PBEsol gives InTe (indium monotelluride) (I4/mcm, no. 140) a lattice parameter a of 8.292 angstrom, a length of lattice vector c of 7.031 angstrom, a ρ of 6.661 g/cm^3, a mean nearest-neighbour (NN) spacing of 2.991 angstrom and a shortest interatomic contact of 2.823 angstrom. In the lab, InTe (I4/mcm) shows a = 8.437, c = 7.139 Å (TlSe type, tetragonal) and a density of 6.29 g/cm³ (298 K).

r2SCAN predicts that a (111)-oriented surface of cubic cadmium(II) fluoride (thickness t = 12.5 Å) has a valence band maximum below the vacuum level of 8.60 eV. Experimentally, CdF2 (Fm-3m) has an ionisation energy of 11.7 eV (photoemission threshold, Ar-sputtered and annealed surface, UPS).

PBEsol predicts that a (11-20)-oriented surface of HfNbC2 (P-6m2, no. 187) (thickness t = 9.6 Å) has a near-Fermi-level density of states (DOS, window half-width ≈ 0.2 eV) of 0.617 states/eV per atom.

rev-vdW-DF2 gives a nanosheet of 3R-niobium disulphide (2-layer slab) a workfunction of 6.32 eV.

PBEsol gives ScInN2 (C2/m, no. 12) (remark: doubtful: it includes the strain energy of another functional's geometry) an E_form of -1.13 eV atom⁻¹.

vdW-DF-cx gives the (100) surface of YFe2B2 (I4/mmm) (7.2 Å film) a workfunction of 4.22 eV.

PET-OMAD-S (machine-learned potential) predicts that a (0001)-oriented surface of WPb2 (P6_222, no. 180) (thickness t = 5.1 Å) has a surface energy γ of 0.57 J/m².

PBE+D3(BJ) predicts that a nanosheet of ZrTi2SnTe8 (P2/m, no. 10) (3-layer slab) has a mean nearest-neighbour (NN) spacing of 2.792 angstrom, an out-of-plane distance between the outermost atoms of 16.54 angstrom and an average interlayer spacing of 6.463 angstrom.

r2SCAN0 predicts that Co4SiGe3 (R3) (remark: doubtful: it includes the strain energy of another functional's geometry) has a formation energy referenced to the P213 phases of CoSi and CoGe of 17.53 meV per atom.

LDA (VWN) predicts that a (0001)-oriented surface of AgMg3 (P6_3/mmc, no. 194) (thickness t = 12.2 Å) (remark: doubtful) has a near-Fermi-level density of states (DOS, window half-width ≈ 0.2 eV) of 0.409 states/eV per atom.

r2SCAN predicts that Hf2CoNiPt2Si4 (Cm, no. 8) (remark: doubtful: it includes the strain energy of another functional's geometry) has an E_form of -0.76 eV atom⁻¹.

PBEsol gives a (11-20)-oriented surface of GaAlN2 (P3m1, no. 156) (thickness t = 6.3 Å) a calculated band gap of 2.25 eV.

PBEsol gives the (10-10) surface of FePd (P63/mmc) (7.0 Å film) a mean nearest-neighbour (NN) spacing of 2.539 angstrom, a vertical distance between the film's topmost and bottommost nuclei of 6.022 angstrom and a shortest interatomic contact of 2.495 angstrom.

SevenNet-0 (machine-learned potential) predicts that NbLi (Pm-3m, no. 221) has an average volume per atom of 15.2 A^3/atom.

PBEsol+D3(BJ) gives a nanosheet of CdZnCl4 (C2/m, no. 12) (2-layer slab) a calculated direct band gap of 3.765 eV.

LDA predicts that a neutral Se-on-Hg antisite in HgZnSeTe (R3m) (28-atom cell) has a M_tot per cell of 0.000 Bohr magnetons and a maximum spin magnetic moment on a single atom of 0.000 Bohr magnetons.